Relaxed structures from a DFT study of Ni substituting for Ru at the coincidence interface of RuAl(110) with Si-terminated 3C-SiC(111)

They can include metastable forms and reference structures, such as a clean host or a free molecule. Learned potentials proposed many of the starting structures, and made any amorphous part.

A periodic cell (Al78C80NiRu77Si80), relaxed in r2SCAN with the first 66 atoms held:
316
Lattice="-8.9482 8.4365 0 -5.9655 -12.6547 0 -0.5415 -0.1772 22.9711" pbc="T T T"
Si -8.289 -10.577 20.204
Si -5.266 -9.76 20.234
Si -10.53 -8.459 20.198
Si -4.512 -6.818 20.2
Si -12.781 -6.377 20.186
Si -9.772 -5.571 20.23
Si -6.78 -4.674 20.187
Si -14.988 -4.277 20.176
Si -3.815 -3.89 20.176
Si -11.979 -3.455 20.225
Si -9.026 -2.583 20.207
Si -6.049 -1.75 20.206
Si -3.044 -0.958 20.249
Si -11.249 -0.465 20.199
Si -8.294 0.38 20.213
Si -5.274 1.254 20.211
Si -10.504 2.497 20.154
Si -7.533 3.328 20.23
Si -9.776 5.386 20.202
Si -7.515 -7.658 20.253
C -7.003 -9.369 20.807
C -9.242 -7.257 20.842
C -3.278 -5.556 20.793
C -11.516 -5.171 20.834
C -8.513 -4.281 20.769
C -5.529 -3.414 20.829
C -2.553 -2.675 20.818
C -10.742 -2.168 20.755
C -12.961 -0.067 20.777
C -10.011 0.809 20.804
C -7.011 1.589 20.839
C -9.258 3.713 20.79
C -6.299 4.602 20.774
C -8.579 6.693 20.828
C -6.235 -6.356 20.936
C -13.73 -3.068 20.883
C -7.768 -1.312 20.882
C -4.812 -0.457 20.858
C -1.851 0.372 20.894
C -4.04 2.533 20.858
Ru -6.372 -0.106 22.499
Ru -6.388 -4.475 22.636
Ru -15.377 -4.432 22.608
Ru -3.488 -0.151 22.619
Ru -9.481 -8.559 22.699
Ru -6.478 -8.618 22.744
Ru -3.326 -4.41 22.695
Ru -9.369 -4.341 22.678
Ru -9.439 -0.077 22.74
Al -11.008 1.851 22.734
Al -10.937 -6.439 22.801
Ru -12.351 -4.352 22.76
Al -4.968 -2.362 22.795
Al -2.024 -2.256 22.817
Al -10.909 -2.214 22.808
Al -7.884 -2.237 22.832
Al -7.847 1.945 22.787
Ru -6.439 4.141 22.818
Al -7.944 6.161 22.79
Al -7.885 -10.7 22.891
Al -7.975 -6.51 22.857
Al -4.991 -6.472 22.894
Al -13.923 -2.303 22.874
Ru -12.575 -0.149 22.872
Al -4.851 2.02 22.853
Ru -9.382 3.953 22.886
Al -7.368 -4.18 1.834
Al -4.385 -4.199 1.837
Ru -5.878 -2.081 1.837
Ru -8.896 2.185 1.823
Ru -8.882 6.326 1.837
Ru -5.903 -10.541 1.914
Al -10.316 -8.407 1.908
Al -7.413 -8.405 1.865
Ru -11.857 -6.3 1.898
Ru -8.895 -6.266 1.889
Ru -5.915 -6.298 1.933
Al -13.357 -4.198 1.901
Al -10.399 -4.167 1.913
Ru -11.87 -2.056 1.889
Ru -8.867 -2.085 1.861
Ru -2.93 -2.058 1.864
Al -10.326 0.023 1.907
Al -7.373 0.031 1.861
Al -4.416 0.023 1.855
Al -1.396 0.005 1.891
Ru -11.862 2.109 1.904
Ru -5.875 2.132 1.858
Ru -2.893 2.103 1.908
Al -4.473 -8.416 1.985
Al -10.45 4.26 1.955
Al -7.35 4.252 1.988
Al -7.373 -10.531 4.047
Ru -8.859 -8.414 3.997
Ru -5.917 -8.416 4.021
Al -10.366 -6.298 4.011
Al -7.394 -6.292 4.02
Al -4.402 -6.304 4.039
Ru -14.841 -4.202 3.997
Ru -11.873 -4.19 3.999
Ru -8.87 -4.18 3.973
Ru -5.881 -4.181 3.962
Ru -2.937 -4.189 4.007
Al -13.353 -2.077 4.036
Al -10.374 -2.072 3.995
Al -7.378 -2.072 3.983
Al -4.39 -2.07 4.002
Al -1.422 -2.084 4.001
Ru -11.856 0.038 4.019
Ru -8.871 0.044 3.98
Ru -5.892 0.03 3.962
Ru -2.902 0.025 3.994
Al -10.364 2.144 4.015
Al -7.403 2.143 3.987
Al -4.395 2.132 4.017
Ru -8.894 4.247 4.005
Ru -5.877 4.242 3.994
Al -7.4 6.347 3.999
Al -10.363 -8.411 6.07
Al -7.375 -8.417 6.108
Al -4.407 -8.397 6.119
Ru -11.872 -6.292 6.103
Ru -8.865 -6.317 6.125
Ru -5.899 -6.301 6.147
Al -13.365 -4.182 6.106
Al -10.362 -4.187 6.058
Al -7.382 -4.185 6.053
Al -4.396 -4.19 6.112
Ru -11.855 -2.064 6.147
Ru -8.89 -2.07 6.092
Ru -5.878 -2.085 6.098
Al -10.369 0.045 6.109
Al -7.384 0.036 6.078
Al -4.391 0.027 6.071
Al -1.411 0.031 6.115
Ru -5.906 2.141 6.099
Ru -8.886 2.157 6.146
Al -7.389 4.249 6.074
Al -10.374 4.251 6.121
Ru -8.881 6.352 6.147
Ru -5.88 -10.512 6.168
Ru -2.889 -2.083 6.152
Ru -2.903 2.146 6.157
Ru -11.852 2.157 6.153
Ni -8.865 -8.41 8.143
Ru -8.881 -4.197 8.14
Al -7.402 -2.076 8.125
Al -4.437 2.127 8.142
Al -7.374 -10.536 8.227
Al -10.353 -6.293 8.156
Ru -14.839 -4.223 8.246
Ru -11.836 -4.18 8.171
Ru -5.919 -4.222 8.188
Al -4.377 -2.117 8.237
Al -10.374 -2.036 8.24
Ru -5.86 0.005 8.156
Ru -2.918 -0.014 8.24
Ru -8.873 0.063 8.202
Al -7.358 2.144 8.243
Ru -8.845 4.275 8.24
Ru -5.879 4.271 8.156
Ru -5.927 -8.367 8.252
Al -7.405 -6.306 8.264
Al -4.415 -6.284 8.293
Ru -2.89 -4.181 8.275
Al -13.316 -2.057 8.282
Al -1.406 -2.087 8.34
Ru -11.877 0.1 8.251
Al -10.352 2.162 8.32
Al -7.375 6.381 8.287
Al -10.358 -8.433 10.095
Al -7.436 -8.483 10.182
Al -7.492 -4.196 10.173
Al -4.507 -4.194 10.156
Al -13.235 -4.114 10.192
Al -10.3 -4.083 10.188
Ru -5.969 -2.091 10.249
Al -10.385 0.086 10.235
Al -7.276 0.063 10.19
Al -10.246 4.217 10.227
Al -7.331 4.274 10.204
Al -4.423 -8.429 10.281
Ru -8.814 -2.046 10.3
Al -4.427 -0.074 10.28
Al -1.474 0.045 10.257
Ru -5.749 2.121 10.341
Ru -2.925 2.136 10.285
Ru -5.878 -10.528 10.354
Ru -11.785 -6.308 10.356
Ru -9.016 -6.324 10.351
Ru -11.799 -2.047 10.455
Ru -8.77 2.09 10.533
Ru -11.962 2.225 10.643
Ru -6.07 -6.288 10.801
Ru -8.804 6.544 10.784
Ru -2.887 -2.292 10.85
Si -10.404 2.401 12.529
Si -8.322 -10.543 12.583
Si -5.368 -9.774 12.581
Si -7.6 -7.586 12.647
Si -4.513 -6.832 12.603
Si -12.744 -6.395 12.555
Si -9.753 -5.529 12.566
Si -15.015 -4.203 12.626
Si -3.857 -3.786 12.647
Si -12.003 -3.302 12.613
Si -9.049 -2.547 12.623
Si -6.077 -1.66 12.572
Si -11.323 -0.59 12.634
Si -5.369 1.324 12.622
Si -7.619 3.239 12.612
Si -10.588 -8.51 12.663
Si -6.79 -4.636 12.67
Si -3.128 -0.782 12.703
Si -8.342 0.474 12.655
Si -9.815 5.428 12.665
C -3.285 -5.513 13.131
C -6.292 -6.359 13.197
C -11.515 -5.072 13.184
C -2.593 -2.526 13.213
C -8.532 6.712 13.174
C -7.081 -9.285 13.273
C -9.327 -7.223 13.284
C -8.531 -4.253 13.274
C -5.561 -3.375 13.284
C -13.758 -2.994 13.302
C -7.8 -1.258 13.266
C -4.85 -0.392 13.286
C -13.047 -0.08 13.271
C -1.831 0.42 13.282
C -10.085 0.737 13.307
C -4.076 2.502 13.343
C -9.325 3.754 13.296
C -6.36 4.568 13.255
C -10.737 -2.178 13.404
C -7.072 1.643 13.388
Si -3.303 -5.544 15.103
Si -11.522 -5.099 15.118
Si -8.544 6.7 15.133
Si -7.067 -9.303 15.163
Si -9.299 -7.217 15.177
Si -6.292 -6.376 15.15
Si -8.54 -4.254 15.162
Si -5.565 -3.398 15.163
Si -13.766 -2.991 15.172
Si -2.601 -2.552 15.16
Si -10.766 -2.161 15.229
Si -7.802 -1.283 15.164
Si -4.833 -0.422 15.173
Si -13.029 -0.062 15.157
Si -1.835 0.405 15.172
Si -10.05 0.773 15.176
Si -7.059 1.652 15.221
Si -4.069 2.502 15.205
Si -9.307 3.748 15.167
Si -6.326 4.586 15.152
C -5.041 -5.111 15.732
C -11.048 4.181 15.748
C -6.553 -10.999 15.794
C -8.783 -8.892 15.826
C -5.804 -8.059 15.789
C -11.04 -6.791 15.768
C -8.028 -5.956 15.773
C -13.268 -4.698 15.757
C -10.272 -3.866 15.814
C -7.291 -2.989 15.788
C -4.318 -2.131 15.78
C -12.516 -1.742 15.811
C -1.333 -1.31 15.758
C -9.522 -0.894 15.829
C -6.552 -0.039 15.832
C -3.562 0.803 15.82
C -11.785 1.215 15.766
C -8.81 2.059 15.802
C -5.808 2.917 15.822
C -8.058 5.014 15.773
Si -5.045 -5.119 17.65
Si -6.548 -11 17.683
Si -8.78 -8.889 17.709
Si -5.794 -8.068 17.695
Si -11.032 -6.795 17.671
Si -8.027 -5.961 17.684
Si -13.261 -4.693 17.663
Si -10.272 -3.858 17.702
Si -7.289 -2.994 17.679
Si -4.313 -2.151 17.682
Si -12.507 -1.739 17.694
Si -1.332 -1.322 17.678
Si -9.522 -0.888 17.696
Si -6.547 -0.036 17.708
Si -3.561 0.802 17.704
Si -11.772 1.209 17.664
Si -8.788 2.056 17.683
Si -5.8 2.921 17.695
Si -11.036 4.168 17.658
Si -8.047 5.003 17.676
C -8.278 -10.595 18.323
C -5.288 -9.769 18.32
C -10.517 -8.473 18.302
C -7.512 -7.634 18.339
C -4.552 -6.799 18.299
C -12.776 -6.38 18.291
C -9.769 -5.554 18.318
C -6.772 -4.698 18.285
C -15.006 -4.267 18.289
C -3.817 -3.849 18.275
C -12.017 -3.445 18.311
C -9.01 -2.585 18.313
C -6.039 -1.733 18.32
C -3.065 -0.9 18.335
C -11.257 -0.473 18.291
C -8.279 0.369 18.324
C -5.287 1.23 18.326
C -10.527 2.474 18.271
C -7.535 3.309 18.313
C -9.782 5.421 18.288

A periodic cell (Al78C80NiRu77Si80), relaxed in r2SCAN with the first 66 atoms held:
316
Lattice="-8.9482 8.4365 0 -5.9655 -12.6547 0 -0.5415 -0.1772 22.9711" pbc="T T T"
Si -8.289 -10.577 20.204
Si -5.266 -9.76 20.234
Si -10.53 -8.459 20.198
Si -4.512 -6.818 20.2
Si -12.781 -6.377 20.186
Si -9.772 -5.571 20.23
Si -6.78 -4.674 20.187
Si -14.988 -4.277 20.176
Si -3.815 -3.89 20.176
Si -11.979 -3.455 20.225
Si -9.026 -2.583 20.207
Si -6.049 -1.75 20.206
Si -3.044 -0.958 20.249
Si -11.249 -0.465 20.199
Si -8.294 0.38 20.213
Si -5.274 1.254 20.211
Si -10.504 2.497 20.154
Si -7.533 3.328 20.23
Si -9.776 5.386 20.202
Si -7.515 -7.658 20.253
C -7.003 -9.369 20.807
C -9.242 -7.257 20.842
C -3.278 -5.556 20.793
C -11.516 -5.171 20.834
C -8.513 -4.281 20.769
C -5.529 -3.414 20.829
C -2.553 -2.675 20.818
C -10.742 -2.168 20.755
C -12.961 -0.067 20.777
C -10.011 0.809 20.804
C -7.011 1.589 20.839
C -9.258 3.713 20.79
C -6.299 4.602 20.774
C -8.579 6.693 20.828
C -6.235 -6.356 20.936
C -13.73 -3.068 20.883
C -7.768 -1.312 20.882
C -4.812 -0.457 20.858
C -1.851 0.372 20.894
C -4.04 2.533 20.858
Ru -6.372 -0.106 22.499
Ru -6.388 -4.475 22.636
Ru -15.377 -4.432 22.608
Ru -3.488 -0.151 22.619
Ru -9.481 -8.559 22.699
Ru -6.478 -8.618 22.744
Ru -3.326 -4.41 22.695
Ru -9.369 -4.341 22.678
Ru -9.439 -0.077 22.74
Al -11.008 1.851 22.734
Al -10.937 -6.439 22.801
Ru -12.351 -4.352 22.76
Al -4.968 -2.362 22.795
Al -2.024 -2.256 22.817
Al -10.909 -2.214 22.808
Al -7.884 -2.237 22.832
Al -7.847 1.945 22.787
Ru -6.439 4.141 22.818
Al -7.944 6.161 22.79
Al -7.885 -10.7 22.891
Al -7.975 -6.51 22.857
Al -4.991 -6.472 22.894
Al -13.923 -2.303 22.874
Ru -12.575 -0.149 22.872
Al -4.851 2.02 22.853
Ru -9.382 3.953 22.886
Al -7.371 -4.162 1.831
Al -4.392 -4.184 1.838
Ru -5.883 -2.062 1.833
Al -4.426 0.043 1.846
Ru -8.904 2.208 1.818
Ru -8.887 6.348 1.832
Ru -5.905 -10.52 1.91
Al -10.324 -8.386 1.904
Al -7.416 -8.387 1.863
Ru -11.86 -6.276 1.895
Ru -5.918 -6.28 1.933
Ru -8.898 -6.246 1.89
Al -13.359 -4.179 1.901
Al -10.406 -4.147 1.913
Ru -8.872 -2.063 1.858
Ru -11.875 -2.035 1.889
Ru -2.936 -2.039 1.859
Al -10.335 0.043 1.903
Al -7.381 0.05 1.855
Al -1.398 0.025 1.885
Ru -11.867 2.129 1.906
Ru -2.897 2.123 1.905
Ru -5.884 2.154 1.854
Al -4.477 -8.394 1.987
Al -10.457 4.281 1.956
Al -7.355 4.278 1.989
Al -7.372 -10.491 4.031
Ru -8.869 -8.374 3.988
Ru -5.926 -8.375 4.024
Al -10.379 -6.256 4.006
Al -7.397 -6.252 4.02
Al -4.409 -6.264 4.044
Ru -14.846 -4.162 3.991
Ru -11.884 -4.151 4.004
Ru -8.88 -4.141 3.971
Ru -5.894 -4.143 3.963
Ru -2.948 -4.149 4.007
Al -13.359 -2.036 4.038
Al -10.39 -2.033 3.99
Al -7.394 -2.032 3.973
Al -4.406 -2.031 3.991
Al -1.428 -2.044 3.99
Ru -11.866 0.078 4.02
Ru -8.886 0.085 3.972
Ru -5.909 0.071 3.95
Ru -2.914 0.064 3.975
Al -10.38 2.184 4.02
Al -7.423 2.185 3.984
Al -4.415 2.173 3.999
Ru -8.909 4.286 4.004
Ru -5.889 4.282 3.996
Al -7.41 6.384 3.988
Al -4.42 0.086 6.045
Al -10.384 -8.348 6.072
Al -7.38 -8.35 6.111
Al -4.417 -8.34 6.123
Ru -11.896 -6.231 6.098
Ru -8.879 -6.235 6.1
Al -13.38 -4.12 6.112
Al -10.378 -4.126 6.064
Al -7.397 -4.124 6.058
Al -4.411 -4.125 6.113
Ru -8.914 -2.01 6.082
Ru -5.907 -2.027 6.078
Ru -2.906 -2.017 6.119
Al -10.383 0.105 6.104
Al -7.41 0.097 6.068
Al -1.416 0.086 6.093
Ru -5.931 2.2 6.085
Ru -2.917 2.19 6.094
Al -10.397 4.314 6.127
Al -7.419 4.304 6.076
Ru -8.89 6.409 6.134
Ru -5.893 -10.457 6.163
Ru -5.899 -6.234 6.157
Ru -11.865 -2.002 6.155
Ru -11.871 2.21 6.178
Ru -8.912 2.217 6.151
Ru -8.892 -4.117 8.147
Al -7.438 -1.997 8.093
Ru -5.889 0.099 8.137
Al -4.456 2.223 8.123
Al -7.411 -10.446 8.215
Ru -8.895 -8.337 8.151
Al -10.379 -6.222 8.15
Ru -5.939 -4.15 8.2
Ru -11.855 -4.107 8.178
Al -4.407 -2.015 8.162
Ru -8.902 0.144 8.2
Ru -2.942 0.093 8.173
Al -7.385 2.23 8.241
Ru -5.946 4.352 8.158
Ru -5.894 -8.293 8.261
Al -7.421 -6.243 8.264
Al -4.423 -6.192 8.341
Ru -14.87 -4.14 8.251
Ru -2.931 -4.086 8.289
Al -13.322 -1.984 8.284
Al -10.373 -1.968 8.265
Al -1.428 -1.993 8.278
Ru -11.879 0.181 8.272
Ru -8.891 4.351 8.256
Al -7.418 6.459 8.278
Al -10.38 2.262 8.35
Al -10.42 -8.315 10.105
Al -7.458 -8.405 10.171
Al -7.485 -4.144 10.194
Al -13.28 -4.041 10.192
Al -10.305 -3.997 10.201
Al -4.533 -3.993 10.188
Ru -5.991 -1.976 10.192
Al -10.38 0.147 10.249
Al -4.445 0.053 10.235
Al -1.524 0.135 10.24
Al -7.31 0.182 10.17
Al -10.32 4.395 10.24
Al -7.37 4.353 10.217
Ru -5.893 -10.45 10.341
Al -4.423 -8.344 10.297
Ru -9.064 -6.205 10.343
Ru -8.771 -1.974 10.335
Ru -2.974 2.207 10.316
Ru -11.86 -6.207 10.358
Ni -2.991 -1.917 10.383
Ru -5.761 2.21 10.359
Ru -11.812 -1.974 10.465
Ru -8.799 2.171 10.529
Ru -3.068 -5.907 10.81
Ru -8.917 6.566 10.785
Ru -6.11 -6.286 10.865
Si -6.056 -1.715 12.548
Si -8.308 -10.6 12.596
Si -5.354 -9.806 12.581
Si -12.732 -6.424 12.566
Si -9.75 -5.541 12.567
Si -15.02 -4.251 12.634
Si -11.996 -3.326 12.612
Si -9.041 -2.571 12.639
Si -3.084 -0.938 12.581
Si -11.316 -0.621 12.636
Si -5.338 1.277 12.62
Si -10.378 2.389 12.565
Si -7.592 3.213 12.61
Si -10.565 -8.566 12.658
Si -7.583 -7.634 12.665
Si -4.521 -6.868 12.657
Si -6.79 -4.673 12.692
Si -3.794 -3.878 12.663
Si -8.323 0.422 12.659
Si -9.82 5.392 12.708
C -6.291 -6.396 13.221
C -3.269 -5.589 13.192
C -11.507 -5.094 13.19
C -4.806 -0.458 13.236
C -8.522 6.672 13.174
C -7.07 -9.333 13.282
C -9.315 -7.252 13.268
C -8.525 -4.274 13.288
C -5.53 -3.428 13.265
C -13.757 -3.033 13.291
C -2.582 -2.615 13.306
C -7.777 -1.301 13.268
C -13.039 -0.118 13.281
C -1.84 0.346 13.256
C -10.067 0.705 13.299
C -9.291 3.724 13.321
C -6.336 4.538 13.255
C -10.731 -2.205 13.409
C -7.051 1.601 13.372
C -4.059 2.457 13.355
Si -3.286 -5.579 15.132
Si -11.516 -5.12 15.122
Si -4.807 -0.465 15.142
Si -8.543 6.676 15.146
Si -7.058 -9.336 15.169
Si -9.292 -7.241 15.17
Si -6.286 -6.399 15.167
Si -8.532 -4.275 15.171
Si -5.541 -3.427 15.158
Si -13.763 -3.02 15.168
Si -2.586 -2.602 15.186
Si -10.758 -2.185 15.234
Si -7.784 -1.313 15.165
Si -13.02 -0.089 15.169
Si -1.836 0.361 15.155
Si -10.036 0.744 15.177
Si -7.043 1.619 15.213
Si -4.057 2.469 15.21
Si -9.29 3.718 15.186
Si -6.313 4.563 15.151
C -5.029 -5.139 15.742
C -6.551 -11.033 15.786
C -8.776 -8.916 15.826
C -5.798 -8.086 15.795
C -11.03 -6.812 15.766
C -8.023 -5.979 15.776
C -13.261 -4.721 15.76
C -10.265 -3.888 15.82
C -7.273 -3.016 15.787
C -4.309 -2.161 15.794
C -12.512 -1.77 15.812
C -1.324 -1.338 15.777
C -9.508 -0.921 15.828
C -6.529 -0.07 15.819
C -3.554 0.77 15.815
C -11.771 1.179 15.778
C -8.792 2.026 15.804
C -5.798 2.891 15.818
C -11.028 4.136 15.784
C -8.044 4.991 15.78
Si -6.546 -11.019 17.679
Si -8.776 -8.903 17.709
Si -5.789 -8.083 17.699
Si -11.026 -6.809 17.671
Si -8.024 -5.975 17.687
Si -5.038 -5.133 17.656
Si -13.257 -4.707 17.666
Si -10.267 -3.872 17.706
Si -7.279 -3.01 17.68
Si -4.31 -2.166 17.684
Si -12.503 -1.756 17.696
Si -1.326 -1.336 17.683
Si -9.514 -0.904 17.695
Si -6.535 -0.053 17.701
Si -3.556 0.782 17.7
Si -11.762 1.188 17.672
Si -8.778 2.036 17.686
Si -5.794 2.905 17.693
Si -11.026 4.145 17.672
Si -8.04 4.99 17.681
C -8.275 -10.609 18.32
C -5.285 -9.785 18.319
C -10.513 -8.486 18.301
C -7.508 -7.647 18.34
C -4.546 -6.814 18.302
C -12.77 -6.392 18.292
C -9.765 -5.566 18.32
C -6.767 -4.712 18.287
C -15.001 -4.279 18.293
C -3.811 -3.863 18.281
C -12.013 -3.458 18.313
C -9.003 -2.599 18.312
C -6.035 -1.747 18.323
C -3.061 -0.914 18.339
C -11.25 -0.491 18.293
C -8.268 0.352 18.322
C -5.281 1.216 18.325
C -10.517 2.453 18.28
C -7.529 3.295 18.313
C -9.775 5.407 18.294
